rVV10 gives ScSb3Se6 in R3m a min. optical phonon freq. at Γ (imag. as negative) of 20.12 1/cm.
DFT (r2SCAN) gives InAl3Sb2As2 in Cm a theoretical density of 4.469 g/cm³, an avg. NN distance r_NN of 2.556 Å, a unit-cell parameter a of 14.19 Å, a length of lattice vector b of 4.252 Å, a lattice parameter c of 7.367 Å and a β (conventional cell) of 99.95 °.
SevenNet-0 (machine-learned potential) predicts that Ag2CdPbO4 in I-42m (remark: doubtful: the cell is unstable against strain in DFT) has a compression modulus of 71 GPa.
DFT (LDA) predicts that TiRuNiAl in F-43m has a mean atomic volume of 12.8 A^3/atom.
hybrid DFT (HSE06) gives HfTaCSb in P63mc (on the lattice of HfZrCSb) a density of states within about 0.2 eV of the Fermi energy of 0.328 states/eV per atom.
PET-OMat-S (machine-learned potential) gives InAl4P4Sb in R3m (+3% uniaxial strain along [11-20], other dimensions held) a strain energy E_s of 7.379 meV/atom and a stress along the uniaxial loading direction (positive for tension) of 3.290 GPa.
hybrid DFT (HSE06) gives YScGe2O7 in C2 a mean Y-site bond distance (CN = 6) of 2.286 Å.
DFT (r2SCAN) predicts that Cu2CaSiS4 in I-42m has a ΔE_f of -1.01 eV atom⁻¹.